Simulation summary

γ-CuI by PBE0 => modulus of elasticity in shear (isotropic) 14.6 GPa, E (polycrystalline average) 38.7 GPa, isotropic Poisson ratio ν 0.327, C11 48.6 GPa, C12 31.6 GPa, C13 31.6 GPa; vs experiment: C11 45.1 GPa (sphalerite), C12 30.7 GPa (sphalerite)